DFT results

compound  symmetry  method  remark  magnetic moment [Bohr magnetons per atom]
hexagonal IrW₄C₃  P6̄m2, hexagonal  r2SCAN meta-GGA  -  0.00
monoclinic V₃MgSr₄O₁₃  P2₁/m, monoclinic  r²SCAN+U  -  0.00
tetragonal TiK₂GeO₅  P4/nmm, tetragonal  r2SCAN meta-GGA  -  0.00
tetragonal AuWTa₂  P4/mmm, tetragonal  r2SCAN meta-GGA  -  0.00
trigonal W₂Ti₂N₅  P3̄m1, trigonal  r2SCAN meta-GGA  -  0.00
monoclinic Ga₂CdMg₂BaGe₂O₁₀F₂  C2, monoclinic  HSE06 hybrid DFT  -  0.00
ScHf2ZrC2N2  Pmma  r2SCAN meta-GGA  -  0.00
cubic ZrSc₃N  Pm3̄m, cubic  r2SCAN meta-GGA  -  0.00
monoclinic Ti₇Sc₈N₁₄  C2/m, monoclinic  r2SCAN meta-GGA  -  0.00
KBaPtBi  Ama2  HSEsol  -  0.00
tetragonal CsSiTe₂  P4₂/nmc, tetragonal  r2SCAN meta-GGA  -  0.00
Ta48CrSi15  P1  r2SCAN meta-GGA  the magnetic order is undecided  0.03